Calculated properties

According to rev-vdW-DF2, an ordered monolayer of the thiol C11H25NS (R-SH → RS* + ½ H2, R = 11-aminoundecyl) on clean Cu(100) (5.26 molecules per nm², 2 per cell) (remark: this kind of calculation missed its lab check; without the metal adatoms that real thiolates bind) has a monolayer thickness (from the uncoated surface's top atom to the molecules', not counting H) of 15.0 Å.

At the HSE06 on r²SCAN geometries level, an O atom (bonded to 1 Ga and 2 Zn at 1.84 to 1.92 Å) in amorphous In-Ga-Zn oxide (In:Ga:Zn = 1:2:1) (defect-free, quenched sample 8) (remark: such values missed their lab check; a learned potential made the glass) shows a quadrupole coupling C_Q of ¹⁷O of 4.92 MHz.

At the DD-PBE0 on HSE06 geometries level, Mn on In's site in zinc-blende InP (space group F-43m) (charge -1, spin 5/2, about Td symmetry) shows a net spin on all the In atoms of 0.19 electrons, a net spin on all the Mn atoms of 4.56 electrons and a net spin on all the P atoms of 0.25 electrons.

According to r²SCAN+rVV10, the band of the antisymmetric deformation of CH3 bonded to two Rh (the lower in wavenumber of 2 such; one mode per cell) at the reacting site after the step AlMe3 → AlMe2* + Me* on clean Rh(111) (1.0 nm² cell) (remark: not checked against measurements; the product may have lower forms) has an infrared intensity (per cell, field normal to the surface) of 0.0 km/mol.

At the r²SCAN level, In on Si's site next to In on Si's site in diamond cubic Si (space group Fd-3m) (in its lowest form at each charge) shows a transition level above valence band (0/-1) of 0.57 eV, a pressure coefficient of the transition level's height above the valence band (0/-1) of -2 meV/GPa and a pressure coefficient of the transition level's depth below the conduction band (0/-1) of -16 meV/GPa.

At the optB88-vdW//rev-vdW-DF2 level, MoH2Cp2 adsorbed on Si-terminated tetragonal MoSi2(112) precovered with 3.6 N(CH3)2 per nm² (1.65 nm² cell) (remark: the same calculation in rev-vdW-DF2 missed its lab check on clean surfaces) shows an adsorption energy (negative if bound) of -0.69 eV.

At the rev-vdW-DF2 level, the reaction Al(CH3)2Cl* → Al(CH3)Cl* + CH3* on Al-terminated RuAl(100) precovered with 1.9 dmbd per nm² (1.61 nm² cell, dmbd: 2,3-dimethylbutadiene) (remark: this method missed its lab check on clean surfaces' barriers; the clean surface's cell may differ in width) shows an energy of the transition state less that on the clean surface, both relative to the gas of 0.11 eV.

According to rev-vdW-DF2, SiH₃N(CH₃)₂ adsorbed on the Si-terminated NiSi₂(111) surface pre-covered by 15.6 Ni nm⁻² (1.15 nm² cell) has a shortest bond from adsorbate N to surface Ni of 2.06 Å, a shortest bond from adsorbate Si to surface Ni of 2.34 Å, a shortest bond from adsorbate Si to surface Si of 2.79 Å, a shortest bond from adsorbate H to surface Ni of 1.53 Å, a C-N bond length within the adsorbate of 1.49 Å and a N-Si bond length within the adsorbate of 1.85 Å.

According to RPBE on rescaled rev-vdW-DF2 geometries, scandium incorporated at one Si lattice site 0.4 Å beneath the NbSi₂(101̄2) surface (Si-terminated) (remark: the same calculation in rev-vdW-DF2 missed its lab check on pure metals) has a substitution energy (Sc taken from solid Sc, Si returned to solid Si) of 0.19 eV and a segregation energy (from the like site 4.1 Å deep, negative if this site is favored) of -1.17 eV.

At the r²SCAN molecular dynamics level, a primary knock-on tellurium atom in Sb₂Te₃ (tetradymite structure, bonded to 3 Sb, 140-atom cell at 0 K, at r2SCAN+rVV10's lattice, kicked along [0.68 -1 0.32 0.05], 28° from pointing at a bonded neighbour, on a line that passes 1.2 Å from the Te atom 4.1 Å ahead) (remark: not checked against measurements; from the kinematics of one head-on collision with a free atom) shows a minimum Xe ion energy to give the threshold recoil (for any lasting damage) of 18.0 eV and a minimum electron energy to give the threshold recoil (for any lasting damage) of 643 keV.

According to rev-vdW-DF2, the band of the antisymmetric C-H stretch of CH3 bonded to N (the 3rd highest in wavenumber of 3 such; 3 modes per cell) at the reacting site after the step Hf(NMe2)4 → Hf(NMe2)3* + NMe2* on clean Ir(111) (1.0 nm² cell) (remark: the product may have lower forms) has a mean length of the stretching bonds of 1.112 Å.

At the r²SCAN ΔSCF level, a Zn atom (neighbours O at 1.98, 2.03, 2.13 and 2.39 Å; H at 1.69 Å; nearest metal Zn at 2.84 Å; 1.69 Å from the defect) at interstitial H (charge -1; as H on metal; nearest metals Zn at 1.7 Å, Zn at 1.9 Å, Zn at 2.0 Å, Zn at 3.1 Å and Zn at 3.4 Å) in amorphous multicomponent oxide with In, Ga and Zn cations in a mole ratio of 1:3:6 (remark: not checked against measurements; a learned potential made the glass; usually not the lowest form at this charge; includes a lasting rearrangement of the glass; without the cell's charged background, about 0.2 eV higher per unit of positive charge) shows a core-level Zn 2p binding-energy shift (relative to its element's mean in the defect-free film) of 0.35 eV.

At the optB86b-vdW level, a HfSSe/SnS₂ van der Waals bilayer sliding from AbC AcB to AbC BaC stacking, upper HfSSe layer with S facing SnS₂, Se facing vacuum and Hf in between (sites lettered from the bottom, anions in capitals, strained to a common lattice) (remark: not checked against measurements) shows a lattice constant of 3.669 Å, a change in the electrostatic potential step (vacuum above minus below) of -44.7 mV and a switchable 2D polarization (half the magnitude of the change in the vertical dipole per area) of 0.198 pC/m.

At the HSE06 ΔSCF on r²SCAN+rVV10 geometries level, a surface O atom (bonded to H and Hf, and to Mg of the adsorbate; 0.2 Å below the adsorbate-free surface's top heavy atom) beside the adsorbed product of the step O-H* + MgCp2 → O-Mg(C5H5)* + CpH on hydroxylated m-HfO₂(1̄11) surface with terminal OH, bridging OH and H₂O coverages of 2.3, 2.3 and 2.3 nm⁻² (coverage 0.76 per nm²) (remark: its lab check passed, but had no case like this; the product may have lower forms) shows a core-level O 1s binding energy (from the vacuum level of the adsorbate-free surface, calibrated to one measured line) of 536.22 eV and a core-level O 1s binding-energy shift (relative to the substrate's own line) of 1.50 eV.

According to r²SCAN+rVV10, the reaction O-H* + Mn(iPr-amd)2 → O-Mn(iPr-amd)* + HiPr-amd (first ligand exchange; iPr-amd = N,N'-diisopropylacetamidinato) on α-cristobalite SiO2(101) with 4.9 single silanols per nm² (1.63 nm² cell) (remark: not checked against measurements) has an adsorption energy before reaction (negative if bound) of -1.26 eV.

At the transition-state theory on rev-vdW-DF2//r²SCAN+rVV10 level, the ligand transfer F* + Zn(C2H5)2 → C2H5* + ZnF(C2H5), which hands C2H5 to the added Zr atom (originally bonded to 6 F) on β-ZrF₄(100) decorated with a single ZrF₄ unit (1.54 nm² cell) (remark: r2SCAN+rVV10 missed its lab check on barriers; a lower path may exist; the products lie above the transition state) shows a log10 of the rate constant of crossing the barrier in s⁻¹ (from the adsorbed state, 150 °C) of 8.2, a log10 of the rate constant of crossing the barrier in s⁻¹ (from the adsorbed state, 250 °C) of 9.0 and a log10 of the rate constant of crossing the barrier in s⁻¹ (from the adsorbed state, 350 °C) of 9.5.

At the r²SCAN+rVV10//rev-vdW-DF2 level, the dissociation of adsorbed H₂O into adsorbed OH and H on CH₂CHCHCH₂-precovered Mo(110) (1.8 CH₂CHCHCH₂ per nm²) (1.12 nm² cell) (remark: not checked against measurements; the layer has a lower arrangement that the search missed) shows a reaction energy (each species adsorbed separately) of -1.74 eV.

At the RPBE level, PH₃ on the clean (001) surface of tetragonal β-Mo₂N-type W₂N (coverage 0.68 per nm², intact) (remark: the surface is metastable, as it has a lower form; at best metastable, as a reacted form is lower in r2SCAN+rVV10) shows a shortest bond from adsorbate P to surface W of 2.50 Å.

According to ωB97M-V/SMD//B3LYP-D4, the breaking of the Sc-O bond in a cluster model of Sc₂O₃, Sc(OH)F(H₂O)-OSc(OH)₂(H₂O), on reaction with F⁻ in the aqueous phase (3 further explicit waters, etchant at 1 mol/L, a path on which the metal first binds the new group) (remark: this method missed its lab check; the change with temperature is unreliable; the metal has fewer neighbors than in many solids, so may react far more easily than its film; the metal may hold too few waters; ωB97M-V's barriers on metals are below measured ones; forms with a further bridge, which can be much lower, were left out) has a Gibbs energy barrier at 80 °C (largest rise from the reactants or any minimum reached first) of 41.1 kJ/mol and a log10 of the Eyring rate per bond in s⁻¹ (80 °C, 1 mol/L of etchant) of 6.8.

According to CCSD(T)//ωB97X-D3(BJ), the formation of CH₃GeH₂SiCl(CH₃)CH₃ from SiCl(CH₃)₃ and GeH₂ via gas-phase insertion (remark: the same calculation in ωB97M-V missed its lab check on activation energies; its basis overbinds saddles with such heavy atoms, so the barrier is probably too low) has an activation enthalpy at 298 K (from separated reactants, singlet path) of 71.7 kJ/mol.

According to rev-vdW-DF2, the band of the wag of NH2 bonded to two Ru (2 modes per cell) at the reacting site after the step N2H4 → NH2* + NH2* (N2H4 dissociates at its N-N bond) on clean Ru(0001) (1.0 nm² cell) (remark: not checked against measurements; the product may have lower forms) has an infrared intensity (per cell, field normal to the surface) of 0.0 km/mol.

At the r²SCAN on HSE06 geometries level, manganese on the zirconium site (Mn_Zr) in baddeleyite (ZrO₂) (charge -2, spin 5/2, about C1 symmetry, nucleus: O with 2 Zr at 1.98 to 2.01 Å and 1 Mn at 2.24 Å, 2.24 Å from the atom with the most spin) (remark: in a test radical the isotropic part was over 25% off the all-electron value) shows an isotropic ¹⁷O hyperfine coupling a of -7.74 MHz and an axial ¹⁷O hyperfine coupling b (A∥ = a + 2b) of -1.37 MHz.

According to BEEF-vdW on rev-vdW-DF2 geometries, an ordered monolayer of the sulfonic acid C6H6O3S (R-SO3H → RSO3* + H*, R = phenyl, H* on a surface anion) on wurtzite ZnO, clean (101̄0) surface (remark: not checked against measurements; a small difference, which magnifies errors) has a reaction energy per added molecule (on going from 2.39 to 2.98 per nm², negative if favourable) of -2.8 eV and a reaction energy per added molecule (on going from 2.98 to 3.98 per nm², negative if favourable) of -1.6 eV.

At the ωB97M-V/SMD//B3LYP-D4 level, the aqueous cleavage of the Sn-O bond of SnF3-OSn(OH)3 (a cluster model of SnO2) by H3PO4 (3 further explicit waters, etchant at 1 mol/L, a path on which the metal first binds the new group) (remark: this method missed its lab check; includes the metal's uptake of water; the metal may hold too few waters; forms with a further bridge, which can be much lower, were left out) shows an electronic energy of the reactant complex relative to the separated reactants of -233.7 kJ/mol, an electronic energy of the intermediate relative to the separated reactants (with the bond whole and a new group other than water on the metal) of -285.9 kJ/mol and an electronic energy of the product complex relative to the separated reactants of -249.3 kJ/mol.

At the G0W0@ωB97X-D3(BJ)//ωB97X-D3(BJ) level, gaseous NbF5(thf) (name: pentafluoro(tetrahydrofuran)niobium) (remark: not checked against measurements) shows a binding energy of occupied level 1 (counted from the highest, with levels of like energy grouped) of 11.7 eV, a binding energy of occupied level 2 (counted from the highest, with levels of like energy grouped) of 13.2 eV, a binding energy of occupied level 3 (counted from the highest, with levels of like energy grouped) of 13.5 eV, a binding energy of occupied level 4 (counted from the highest, with levels of like energy grouped) of 13.8 eV, a binding energy of occupied level 5 (counted from the highest, with levels of like energy grouped) of 13.9 eV and a binding energy of occupied level 6 (counted from the highest, with levels of like energy grouped) of 14.4 eV.

At the r²SCAN level, an O atom (bonded to 2 In and 1 Ga at 1.81 to 2.20 Å) in amorphous oxide of In and Ga in the atomic ratio 2:1 (defect-free, quenched sample 5) (remark: such values missed their lab check; a learned potential made the glass) shows a quadrupole coupling C_Q of ¹⁷O of 5.48 MHz and a field-gradient asymmetry η of 0.08.

According to r²SCAN, an O atom (bonded to 1 In and 2 Ga at 1.89 to 2.11 Å) (the higher in coupling of 2 such) in amorphous oxide of In and Ga in the atomic ratio 1:2 (defect-free, quenched sample 5) (remark: such values missed their lab check; a learned potential made the glass) has a quadrupole coupling C_Q of ¹⁷O of 4.52 MHz and a field-gradient asymmetry η of 0.89.

According to HSE, the hafnium–yttrium complex (Hf_Al–Y_Al) in wurtzite AlN (space group P6₃mc, No. 186) (charge -1, spin 1, about Cs symmetry, nucleus: Hf with 5 N at 2.08 to 2.85 Å, part of the defect and with the most spin) has a net spin on the atom (in its Voronoi cell) of 0.655 electrons, a net s spin on the atom (in its PAW sphere) of 0.006 electrons, a net p spin on the atom (in its PAW sphere) of 0.021 electrons and a net d spin on the atom (in its PAW sphere) of 0.413 electrons.

At the r²SCAN ΔSCF on HSE06 geometries level, a Hf atom (bonded to 6 O at 2.03 to 2.27 Å; 2.2 Å from the defect's centre; 3.2 Å into the amorphous HfO2 from the SiO2/HfO2 interface nearest the channel's upper face) at an O vacancy (charge +2; 2.9 Å into the amorphous HfO2 from the SiO2/HfO2 interface nearest the channel's upper face) in a stack of HfO₂/SiO₂ gate stack on Si(110) (remark: atoms' shifts narrowly missed their lab check; one small model of the interface; atoms move off their sites; the defect has rebonded away from its first site; without the defect, a final state kept from drawing electrons into an empty level; a final state kept from drawing electrons into an empty level; the frozen core made Hf's shifts 21% too large in test molecules) shows a core-level Hf 4f binding-energy shift (relative to the same atom without the defect) of 0.65 eV.

According to r²SCAN, H interstitial in amorphous In-Ge-O (In:Ge = 5:1) (mean over samples, Fermi level at the conduction band minimum, against ½H2) (remark: a learned potential made the glass; the activation energy is too high, to judge by measurements on In-Ga-Zn oxides) has a lowest formation energy plus long-range migration barrier (charge +1) of -0.38 eV.

At the B3LYP-D4/C-PCM level, the third transition state in the aqueous cleavage of the Si-Si bond of SiH2(OH)-SiH3 (a cluster model of silicon) by OH⁻ with N(CH3)4⁺ (3 further explicit waters, etchant at 1 mol/L, its parts already together, associative path; at this point: H transfer) shows a Si-Si distance (bond to the leaving group) of 4.120 Å and a magnitude of the imaginary frequency of 1050 cm-1.

At the rev-vdW-DF2 level, the band of the antisymmetric C-H stretch of CH3 bonded to Si (5 modes per cell) at the reacting site after the step SiMe3Cl → SiMe3* + Cl* on bare α-Al2O3(0001) (1.4 nm² cell) (remark: not checked against measurements; other bonds also changed, which the equation doesn't show; the product may have lower forms) shows an infrared intensity (per cell, field normal to the surface) of 11 km/mol.